When a sheet of 3R-NbS2 [R3m] (4 layers) is calculated with PBE+D3(BJ), the work function is 6.10 eV. When Mo2AsP(010) [Pmc2_1] (19.2-Å-thick slab) is calculated with DFT (LDA), the work function is 3.83 eV. We ran PBE+D3(BJ) on Cu3Al2(001) [C2/m] (4.2-Å-thick slab) and found that its work function is 4.41 eV. We ran DFT-PBE on rhombohedral bismuth(11-20) (4.6-Å-thick slab) and found that its work function is 4.04 eV. When Bi (rhombohedral, R-3m) is measured, the work function is 4.2 eV.